amorphous SiO2 with 4.1 OH per nm², band of the antisymmetric Si-O stretch of O bonded to two Si (one mode per cell) at the reacting site after the step O-H* + SiMe3Cl → O-SiMe3* + HCl, 1.5 nm² cell
functional: PBEsol
remark: not checked against measurements; one small patch, and a learned potential made the glass; the product may have lower forms; rough, from few k-points
infrared intensity (per cell, summed over both in-plane directions): 330 km/mol

bare Si(001) slab with the (2×1) reconstruction, band of the Si-P stretch of PH2 bonded to Si (mixed with the motion of the slab's own bonds; one mode per cell) at the reacting site after the step PH3(g) → PH2* + H* (at the two atoms of one dimer (bare Si and bare Ge)), A_cell = 2.4 nm²
functional: PBEsol
remark: not checked against measurements; the product may have lower forms
infrared intensity (per cell, field normal to the surface): 2.4 km/mol

β-Si3N4(0001) with 6.0 NH2 and 6.0 NH per nm², band of the antisymmetric C-H stretch of CH3 bonded to N (the lower in wavenumber of 2 such; one mode per cell) at the reacting site after the step N-H* + SiMe2(NMe2)2 → N-SiMe(NMe2)2* + CH4, 1.5 nm² cell
functional: rev-vdW-DF2
remark: not checked against measurements; the product may have lower forms
infrared intensity (per cell, field normal to the surface): 8.4 km/mol